Simulation summary

ordered Hf₀.₅Zr₀.₅O₂ (space group Pc), La substitutional on Hf, net spin moment: 1 μB for charge 0, 0 μB for charge -1 by DD-r2SCAN (remark: the same atoms are lower as another defect; such barriers missed their lab check, and real ones can be far lower) -> classical activation energy for electron capture at charge 0, from the CC diagram 1.98 eV
thermal ALD of TiN on N/Ti-terminated TiN(100) from Ti(C6H6)2, then N2H4, doses: 10 Pa for 2 s then 100 Pa for 10 s, with 5 s purges by a mean-field microkinetic model on r2SCAN+rVV10//rev-vdW-DF2 (worse than guessing on published processes) (remark: this model missed its lab check; the model lacks some of a nitride's states, so a lack of growth may be false; growth from the precursor alone may be false; the model has no sink for the precursor's carbon, so any that stays limits growth; near this end, the lack of growth may be false, as a ligand can't leave in the model) -> minimum temperature of the ALD window, scanned from 50 to 400 °C 300 °C
monoclinic (P21/c) Hf0.5Zr0.5O2 with Al on 6.25% of the cation sites and H on 3.12% of the anion sites, stress-free, one quasi-random Hf15Zr15Al2O62H2 cell by r2SCAN+rVV10 (remark: not checked against measurements) -> Hill-averaged bulk modulus 192 GPa, Hill shear modulus, G_H 93 GPa
low-cristobalite SiO₂(101) (single-silanol coverage: 4.9 nm⁻²), band of the Si-O stretch of O bonded to Hf and Si (mixed with the Hf-O stretch of O bonded to Hf and Si; one mode per cell) at the reacting site before the step Hf-O-H* + Ti(OMe)4 → Hf-O-Ti(OMe)3* + MeOH (earlier: HfCl4 binds at O-H and loses Cl as HCl, then H2O replaces the grafted group's Cl with OH, releasing HCl (three times)), computational cell 1.6 nm² in area by DFT (PBEsol) (remark: not checked against measurements) -> infrared band strength per cell for out-of-plane polarisation 170 km/mol
interstitial O near the interface of Al2O3 on GaN(0001), 0.0 Å into the GaN from interface 2, the N face, (000-1), of GaN against Al2O3, bonded to 3 Ga at charge +2, bonded to 3 Al at charge -2 by HSE06 hybrid DFT (remark: one site in one model; its depth differs with its charge; this method missed its lab check; includes rebonding) -> ΔQ between the relaxed geometries of charge states 0 and -2 15.2 amu^½ Å
3C-carborundum, Al substitutional on Si adjacent to a B substitutional on C, 3C polytype, charge -1, spin 1/2, about C3v symmetry, nucleus: Al with 3 C at 1.96 Å and 1 B at 2.13 Å, part of the defect, 2.13 Å from the atom with the most spin by HSE06 hybrid DFT -> ²⁷Al quadrupolar coupling constant 11.2 MHz, η_EFG 0.00, site spin magnetisation (Voronoi-cell integration) 0.150 electrons, atomic s spin population ρ_s (PAW sphere) 0.010 electrons, atomic p spin population ρ_p (PAW sphere) 0.070 electrons, N_d↑ − N_d↓ in the atom's PAW sphere 0.015 electrons
V_O + 2H defect close to the interface of SiO₂ on the polar faces of GaN, 1.4 Å into amorphous SiO₂ from interface 2 (N face, (0001̄), of GaN) by r2SCAN meta-GGA (remark: one site in one model; this method missed its lab check) -> length of the O-H bond, charge +2 1.017 angstrom, harmonic O-H stretch frequency at charge +2 2743 cm⁻¹, anharmonic O-H stretch wavenumber, charge state +2 2267 cm⁻¹, O-D stretch frequency in the harmonic approximation, charge state +2 1997 cm⁻¹, anharmonic stretch wavenumber of the O-D bond, charge +2 1751 cm⁻¹
B solute in the Σ19 (331)/[11̄0] symmetrical tilt grain boundary of fcc Cu, most stable interstitial site, solute coverage of 1 atom per 1.11 nm² by r2SCAN meta-GGA (remark: this method missed its lab check) -> energy of the segregated solute minus that of the solute on an interstitial site in bulk Cu -1.63 eV
fluorinated monoclinic HfO2(-111), with 18.3 F per nm², C atom (bonded to 3 H, and to Hf of the surface) of intact adsorbed InMe3, coverage 0.76 per nm² by r2SCAN ΔSCF on r2SCAN+rVV10 geometries (remark: its lab check passed, but had no case like this; the surface is metastable, as it has a lower form; partly dissociated, with a bond stretched by over 18%; at best metastable, as a reacted form is lower; a bond of the surface opens) -> binding energy E_b of the carbon 1s level with respect to the vacuum level of the surface without adsorbates (calibrated to one measured line) 289.97 eV
amorphous multicomponent oxide with In, Ga and Zn cations in a mole ratio of 4:1:1, O atom (bonded to 2 In and 1 Ga; 2.51 Å from the defect) at an O vacancy (charge +2; the missing O was bonded to 2 In and 1 Zn; nearest metals Zn at 1.9 Å, In at 1.9 Å, In at 2.3 Å, In at 3.1 Å and In at 3.2 Å) by HSE06 on r2SCAN geometries (remark: such values missed their lab check; a learned potential made the glass) -> ¹⁷O quadrupole coupling constant (C_Q) 5.50 MHz
magnesium monoxide, Hf substitutional on Mg, net spin moment: 0 μB for charge +2, 1 μB for charge +1 by HSE06 hybrid DFT (remark: such values missed their lab check) -> reorganisation energy λ for q = +2, starting at the q = +1 equilibrium geometry 1.30 eV, Huang-Rhys parameter for charge state +2, from the relaxed geometry of charge state +1 16, effective phonon frequency ħΩ for charge state +2 in the +2/+1 configuration coordinate diagram 78 meV, effective phonon frequency ħΩ for charge state +1 in the +2/+1 configuration coordinate diagram 76 meV, emission linewidth at 0 K for hole capture by the +1 charge state 0.75 eV
clean GaN(101̄0), surface N atom (bonded to 3 Ga, and to C of the adsorbate; 0.1 Å above the adsorbate-free surface's top heavy atom) beside reacted hexafluoroacetylacetone (enol) (split into C5HF6O2 (on Ga and N) and H (on N)), adsorbate coverage of 1.01 per nm² by HSE06 ΔSCF on r2SCAN+rVV10 geometries (remark: its lab check passed, but had no case like this; other products may be lower) -> binding energy E_b of the nitrogen 1s level with respect to the vacuum level of the surface without adsorbates (calibrated to one measured line) 402.80 eV, N 1s chemical shift referenced to the substrate's own N 1s line 1.01 eV
single hydrogen atom on the (110) face of iridium by DFT (PBEsol) -> nearest Ir neighbor distance in the transition-state geometry of the most favorable hop 1.63 angstrom, adatom height at the transition state of the easiest hop, relative to the clean surface's outermost atom 1.37 angstrom, q_Bader at the saddle point of the easiest hop -0.08 e, Hirshfeld spin moment (absolute value) of the diffusing adatom at the top of the lowest hopping barrier 0.00 Bohr magnetons
zinc telluride, In substitutional on Zn, charge state +1 by r2SCAN meta-GGA -> off-center displacement of In 0.00 angstrom
outward diffusion of H at the Mo(100) surface, the most weakly bound atom of an adsorbed layer of 15.1 H atoms/nm² (12 per cell), with the others left on the surface, from its most stable site up to 2.15 Å deep to that on the surface, no tunneling by rev-vdW-DF2 + harmonic transition-state theory (remark: not checked against measurements) -> common logarithm of the first-order rate constant (s⁻¹) at 200 °C 11.7, common logarithm of the first-order rate constant (s⁻¹) at 300 °C 12.0, common logarithm of the first-order rate constant (s⁻¹) at 400 °C 12.2
Zn on Ga's site with added H near the interface of Si3N4 on the polar faces of GaN, distance from interface 1 3.5 Å, within GaN, (0001) Ga-face in contact with Si₃N₄ by r2SCAN meta-GGA (remark: one site in one model; its depth differs with its charge; not checked against measurements) -> ΔE_rxn for passivation at E_F = (E_C + E_V)/2 of GaN (molecular H₂ reservoir, negative = exothermic) -1.23 eV
gas-phase protonolysis of the Rh–Cp bond in CpRh(CO)2 by PH₃, giving Rh(PH₂)(CO)₂ + CpH by CCSD(T)//ωB97X-D3(BJ) (remark: the same calculation in ωB97M-V missed its lab check on transition metals' reaction enthalpies) -> ΔH of reaction at 298 K 151.9 kJ mol⁻¹
gas-phase oxidative addition Rh(acac)(cod) + CH4 → RhH(acac)(CH3)(cod), acac: acetylacetonate, cod: 1,5-cyclooctadiene by ωB97X-D3(BJ) -> activation entropy at 298 K and 1 bar relative to the separated reactants on the singlet surface -134.7 J/(mol K), zero-point energy of the singlet transition state relative to the separated reactants -1.4 kJ mol⁻¹
clean In₀.₅Ga₀.₅As(110), P atom (bonded to 3 H, and to Ga of the surface) of intact adsorbed PH3, adsorbate coverage of 0.69 per nm² by r2SCAN on r2SCAN+rVV10 geometries (remark: the alloy is an ordered stand-in) -> ground-state q_Bader(P) 1.46 e, P Bader charge (core-hole state, incl. hole charge) 0.19 e, screening electrons gained by the adsorbate with the core hole (Bader count, which overstates charge transfer) 0.42
aluminium nitride (space group P6₃mc), ordered alloy formed by replacing 1 out of every 8 N atoms with O, wurtzite, charge-neutral Al₈N₇O supercell, space group P1, uniaxial tension along [0001], other stresses relaxed by r2SCAN meta-GGA (remark: the cell distorts with no load, and only one orientation of that was followed; a metastable form, as the cell has a lower one with no load) -> bond distance r_Al–N (bond with the largest elongation, ε_tensile = 12.5%) 2.146 angstrom, bond distance r_Al–N (bond with the largest elongation, ε_tensile = 13.3%) 2.174 angstrom, bond distance r_Al–N (bond with the largest elongation, ε_tensile = 13.6%) 2.186 angstrom
amorphous In-Ga oxide (In:Ga = 1:5), Ga atom (neighbours O at 1.90, 1.91, 1.97, 2.00 and 2.03 Å; H at 2.02 Å; nearest metal Ga at 2.81 Å; 1.86 Å from the defect) at an O vacancy holding one H (charge 0; as H on metal; the missing O was bonded to 3 Ga; nearest metals Ga at 1.9 Å, Ga at 1.9 Å, Ga at 2.5 Å, Ga at 3.3 Å and Ga at 3.5 Å) by LAK on r2SCAN geometries (remark: not checked against measurements; a learned potential made the glass; the isotropic part lacks core polarization; this form is never the stable one in HSE06) -> a_iso for ⁶⁹Ga 80.2 MHz, principal value of A(⁶⁹Ga) with the smallest magnitude 76.0 MHz, ⁶⁹Ga hyperfine tensor eigenvalue of second-largest magnitude 76.2 MHz, ⁶⁹Ga hyperfine principal value (largest in magnitude) 88.4 MHz
elemental silicon, Al substitutional adjacent to an In substitutional, net spin moment: 0 μB for charge 0, 1 μB for charge -1 by HISS + one-dimensional multiphonon theory with HSE06 coupling (remark: from an extrapolated curve; other routes probably dominate; such values missed their lab check badly, and real capture can be far faster) -> hole trapping cross-section at 300 K, direct multiphonon mechanism, trap charge -1 before capture 7.9e-20 cm²
amorphous In-Zn mixed oxide with a molar In-to-Zn ratio of 5:1, O atom (bonded to 2 In and 1 Zn; to 2 In and 2 Zn without the defect; 2.73 Å from the defect) at an O vacancy holding one H (charge -1; as H on metal; the missing O was bonded to 4 In; nearest metals In at 1.7 Å, In at 2.4 Å, In at 2.4 Å, In at 2.8 Å and Zn at 3.4 Å) by r2SCAN meta-GGA (remark: not checked against measurements; a learned potential made the glass; metals trap two of the electrons, and in HSE06 such forms are almost never as stable as charge +1; without the cell's charged background, about 0.2 eV higher per unit of positive charge; with the core hole its sign may differ) -> O 1s XPS binding energy shift (initial-state approximation) referenced to the mean of all O sites in the defect-free film -0.52 eV, O 1s binding energy shift without final-state effects, relative to the same atom in the absence of the defect -0.22 eV
Sc/Mo co-substituted Pca2₁ Hf₀.₅Zr₀.₅O₂ (Sc on 12.5% of cation sites, Mo on 6.25% of cation sites), unstressed, disorder represented by a single Hf₁₃Zr₁₃Sc₄Mo₂O₆₄ quasirandom cell by r2SCAN+rVV10 -> Sc effective coordination number 6.4, average bond length of Sc 2.149 angstrom, Hf effective coordination number 6.7, average bond length of Hf 2.127 angstrom, Zr effective coordination number 6.6, average bond length of Zr 2.137 angstrom